Simulation summary

| compound | symmetry | theory | remark | magnetization M [Bohr magnetons per atom] |
|---|---|---|---|---|
| Nd2CrN2S | Pmmn | HSE06 | 4f moments left out | 0.00 |
| TlFe(SeO4)2 | P321 | r²SCAN+U | the magnetic order is undecided | 0.42 |
| KLiCrO4 | P63 | r2SCAN | - | 0.00 |
| Lu2WO6 | P2/c | HSE06 | - | 0.00 |
| V2MoO8 | Cmm2 | r²SCAN+rVV10 | - | 0.00 |
| Li4BaTe3 | P4/mmm | HSEsol | - | 0.00 |
| rock-salt lanthanum nitride | Fm-3m | r2SCAN | - | 0.00 |
| Tc4Al11 | C2/m | r2SCAN | - | 0.00 |
| Mn2Ni4CuAl | I4/mmm | r2SCAN | - | 1.23 |
| Li2SrP4O12 | C2 | PBEsol | - | 0.00 |
| Ti3NbHg2C2 | P3m1 | r2SCAN | - | 0.00 |
| Cs2AgZrF8 | P4/m | r2SCAN | - | 0.00 |
| Sb2Po2Te | R-3m | r²SCAN+D4 | - | 0.00 |
| Co2SbAs3 | P-1 | PBE | - | 0.00 |
| Y2Pd2Pb | P4/mbm | PBEsol | - | 0.00 |
| CeCu2Al5 | Immm | r2SCAN | the magnetic order is undecided | 0.00 |
| ZrB3 | R-3m | r2SCAN | - | 0.00 |
| TiCo2Ni | Cmcm | r2SCAN | - | 0.57 |
| Rb4CaCl6 | R-3c | r²SCAN+rVV10 | - | 0.00 |
| SrCuScSe3 | Cmcm | r²SCAN+rVV10 | - | 0.00 |
| Fe3Al2Si3 | P-1 | r2SCAN | - | 0.00 |
| NaCrSi2O6 | C2/c | r2SCAN | - | 0.30 |
| Th2Ta3O11 | Cm | r2SCAN | the magnetic order is undecided | 0.06 |
| TlLa5S8 | I-4 | r2SCAN | - | 0.00 |
| LiMgRhCl6 | P2/m | r2SCAN | - | 0.00 |
| Ca2CoAlO5 | C2 | r²SCAN+U | - | 0.00 |
| Ti3Fe3N | Fd-3m | PBEsol | the magnetic order is undecided | 0.16 |
| CaFe2B6 | Immm | r2SCAN | - | 0.00 |
| Ca4Al2Si2O11 | C2 | r2SCAN | - | 0.00 |
| CaCuAs | P63/mmc | HSE06 | - | 0.00 |
| RbBaBi | Pnma | r2SCAN | - | 0.00 |
| KCo2ScSe4 | P-3m1 | r²SCAN+rVV10 | - | 0.00 |